DFT results

Si(nPr)(OMe)3 adsorbed on hydroxylated monoclinic HfO2(-111), with 2.3 terminal OH and 2.3 bridging OH per nm² (coverage 0.76 per nm², intact) was studied in r²SCAN+rVV10 (remark: not checked against measurements), where its energy of adsorption, negative when adsorption is favorable equals -2.32 eV.

Within r²SCAN ΔSCF, the complex formed by C incorporated on the N sublattice and O incorporated on the N sublattice in cubic BN in No. 216 (charge 0, atom: C with 4 B at 1.52 to 1.57 Å, part of the defect) (remark: such values missed their lab check) is found to have a C 1s core-level binding energy shift relative to substitutional C on the N site in charge state -1 of 0.89 eV, a C 1s BE shift due to initial-state effects, relative to the C-on-N defect at q = -1 of 0.87 eV and a final-state component of the C 1s CLS (vs. C_N with q = -1) of 0.02 eV.

N$_2$ adsorbed on OH-terminated amorphous Al$_2$O$_3$ (7.2 OH nm⁻²) (0.90 intact molecules per nm²) was studied in HSE06-D3//r²SCAN+rVV10 (remark: not checked against measurements; one small patch, and a learned potential made the glass; the surface is metastable, as it has a lower form), where its energy of adsorption, negative when adsorption is favorable equals -0.20 eV.

MoO(C$_2$H$_4$)F$_3$* on Mo(110) was studied in rev-vdW-DF2, where its d(Mo–C) in the adsorbate equals 2.28 Å, its carbon–carbon bond length in the adsorbate equals 1.50 Å, its maximum Mo–F bond distance in the adsorbate equals 2.12 Å and its d(Mo–O) in the adsorbate equals 2.08 Å.

the reaction Co(acac)2* → Co(acac)* + acac* on Al/Co-terminated CoAl(110) precovered with 5.0 CH3 per nm² (1.6 nm² cell, acac: acetylacetonate) was studied in RPBE//rev-vdW-DF2 (remark: may include the slab's own magnetism; the layer rearranges into a higher form than its reference, and a lower one may exist; getting through the layer probably has a higher barrier; only an estimate, as no saddle converged), where its energy of the activated complex relative to the reactant in the gas phase equals 1.75 eV.

Within PBEsol on rescaled r²SCAN geometries, a freestanding 0.67 nm thick membrane with (010) surface orientation, made of orthorhombic NiSi in No. 62 (4 layers of atoms, upper face decorated with ordered hydrogen adatoms at an areal density of 3.5 nm⁻²) (remark: this method missed its lab check on elements' work functions) is found to have a (Φ$_{top}$ + Φ$_{bottom}$)/2 of 4.81 eV.

Within PBEsol (partly with r²SCAN force constants) + T-matrix and Boltzmann transport, H incorporated on the O sublattice in bixbyite In$_2$O$_3$ (N$_{defect}$ = 1e20 cm^-3, charge state +1, free-carrier scattering omitted) (remark: the same calculation in r2SCAN missed its lab check on dopants that give free carriers; rough, as an atom is too loosely held to be harmonic) is found to have a lattice thermal conductivity at 300 K with defect scattering from the mass difference only of 12.8 W m⁻¹ K⁻¹.

Within r²SCAN-D4//ωB97X-D3(BJ), the gas-phase silylation Pt(CH3)3Cp + SiH4 → Pt(SiH3)(CH3)3 + CpH (remark: not checked against measurements) is found to have an activation enthalpy at 298 K relative to the separated reactants on the singlet surface of 107.8 kJ mol⁻¹.

Within r²SCAN+rVV10, AlCl₃/F-terminated TiN(111), the F filling every site of the would-be next N layer (coverage 1.08 per nm², intact) (remark: not checked against measurements; an idealized termination; at best metastable, as a reacted form is lower in r2SCAN+rVV10) is found to have an adsorption energy relative to ½ Al$_2$Cl$_6$ of -0.07 eV.

Within PBEsol (partly with r²SCAN force constants) + T-matrix and Boltzmann transport, W incorporated on the Al sublattice in zinc-blende AlP in No. 216 (1 × 10^20 defects per cm^3, each with charge +1 and 2 unpaired electrons, no phonon scattering by free carriers) (remark: the same calculation in r2SCAN missed its lab check on dopants that give free carriers; the defect's scattering is probably a little low; leaves out scattering by the defect's spin or reorientation) is found to have a lattice thermal conductivity suppression (1 − κ$_L$/κ$_L$,0) at 300 K of 63 % and a defect-induced thermal resistivity at 300 K of 21 m K/kW.

Within HSE06 on r²SCAN geometries, an In atom (bonded to 5 O; to 6 O without the defect; 2.28 Å from the defect) at an O vacancy holding one H (charge +1; as H on metal; the missing O was bonded to 1 In and 2 Ga; nearest metals Ga at 1.8 Å, In at 2.3 Å, Ga at 2.7 Å, In at 3.6 Å and In at 3.6 Å) in amorphous indium gallium zinc oxide with an atomic ratio of In:Ga:Zn = 4:1:1 (remark: such values missed their lab check, which had only other elements; a learned potential made the glass) is found to have a C_Q(¹¹⁵In) of 373 MHz.

one boron atom incorporated in delta-phase Ni$_2$Si at the silicon lattice site 0.6 Å below the (100) surface terminated by nickel (shortest axis b, longest axis c) was studied in rev-vdW-DF2 (remark: this method missed its lab check on pure metals), where its seg. energy (ref. like site at depth 3.5 Å, negative favors this site) equals 0.29 eV.

Within HISS, substitutional N at the O site in a-InGaZnO with In:Ga:Zn = 10:1:1 (In–O bond distances of 2.09, 2.15 and 2.18 Å at this oxygen site before the defect is introduced) (remark: a learned potential made the glass; not checked against measurements, and a related check on crystals missed; a single hole may be bound too weakly; one site in one model) is found to have an effective U of the defect of 0.71 eV.

An O atom (bonded to 2 Ga and 1 Zn; 3.54 Å from the defect) at interstitial H (charge +1; as a hydroxyl; nearest metals Ga at 2.3 Å, Ga at 2.7 Å, Zn at 2.7 Å, In at 2.8 Å and Zn at 3.0 Å) in amorphous InGaZnO4 (cooled at 270 K/ps) was studied in LAK on r²SCAN geometries (remark: such values missed their lab check; a learned potential made the glass), where its ¹⁷O C_Q equals 4.76 MHz.

Ru(cyclo[C(CH2CH3)CCHCHCH]) adsorbed on Ru(10-15) was studied in RPBE//rev-vdW-DF2 (remark: the same calculation in rev-vdW-DF2 missed its lab check), where its formation energy relative to Ru(s), CH$_4$(g) and H$_2$(g) equals 7.69 eV.

the •Si≡Si_2O defect in the near-interface region of HfO$_2$/SiO$_2$ on (001)-oriented Si (structural model 2) (0.6 Å deep in Si, interface 1, top SiO$_2$/Si(001) interface) was studied in r2SCAN (remark: one site in one model; one charge is only metastable; the same calculation in HSE06 failed its lab check), where its ε(+1/0) − E$_{VBM}$, Si equals -0.03 eV and its ε(0/-1) − E$_{VBM}$, Si equals 0.84 eV.

polar orthorhombic (Pca2_1) Hf$_{0.5}$Zr$_{0.5}$O$_2$, Y on 6.25% of cation sites, Ce on 3.12% of cation sites, compensating O vacancies on 1.56% of O sites (stress-free, one Zr$_{15}$Hf$_{14}$Y$_2$CeO$_{63}$ SQS, homogeneous ferroelectric reversal along the tetragonal-mediated path) was studied in PBEsol (remark: not checked against measurements), where its ferroelectric switching barrier equals 43.5 meV per formula unit, its energy of the switched state relative to the initial state, with the dopant sites unchanged equals 24.0 meV per formula unit and its spontaneous polarization P$_s$ (half the switched charge along c) equals 47.2 μC cm⁻².

cation-codoped polar orthorhombic HfO$_2$ containing Y (3.12% of cation sites) and Nb (3.12% of cation sites) (zero external stress, single Hf$_{30}$YNbO$_{64}$ SQS cell, concerted ferroelectric switching by O migration across the cation layers via Pbcm) was studied in HSE06 on r²SCAN+rVV10 geometries, where its theoretical band gap (at the transition state) equals 4.80 eV.

the reaction CH2NH* → CHNH* + H* on Si-terminated ZrSi2(021) (axes c < a < b) was studied in r²SCAN+rVV10//rev-vdW-DF2 (remark: the same calculation in rev-vdW-DF2 missed its lab check), where its barrier height from the adsorbed reactant to the transition state equals 1.03 eV and its energy of the activated complex relative to the reactant in the gas phase equals -1.12 eV.

Within CCSD(T)//ωB97X-D3(BJ), the dissociative attachment of a free electron to GaHBr (gas phase, products GaH⁻ and Br) (remark: not checked against measurements) is found to have a thermochemical onset at 0 K of 2.16 eV.

Within PBEsol, randomly placed N atoms on C sites in TiC in Fm-3m (5.8 per 100 lattice sites, or 12% of the C sites) is found to have an atomic RMSD from ideal lattice sites of 0.01 Å and a largest principal strain against the perfect crystal at equal volume (in any cell, uncertain by up to 2 points) of 0.1 %.

Within r2SCAN, Sr on Pb's site in PbZrO3 in Pbam (on the 4h site with 8 O neighbours at a mean 2.73 Å) (remark: this charge state isn't settled) is found to have a d$_{NN}$(Sr–O) at q = +1 of 2.55 Å, a Δr(Sr) from the lattice site, q = +1 of 0.15 Å, a d$_{NN}$(Sr–O) at q = -2 of 2.63 Å and a Δr(Sr) from the lattice site, q = -2 of 0.16 Å.

an extra Rh atom in amorphous hydrogenated SiC (SiC:H) containing 42% H (total charge +1, E$_F$ halfway between the band edges, sample mean over cells with the metal at each cell's lowest-energy site) was studied in r²SCAN+rVV10 on r²SCAN geometries (remark: not checked against measurements; the glass is a bond-switching model), where its E$_{sol}$ (ref. bulk Rh) equals 1.26 eV and its dissolution energy with respect to a free Rh atom equals -4.52 eV.

one rhenium atom on an unsupported 1T-SnS$_2$ monolayer with two sulfur vacancies, one on each side, at the closest possible distance was studied in HSE06+rVV10 on r²SCAN+rVV10 geometries (remark: the same calculation in r2SCAN+rVV10 missed its lab check), where its energy of the lowest-energy site referenced to the adatom on the pristine sheet equals -2.08 eV.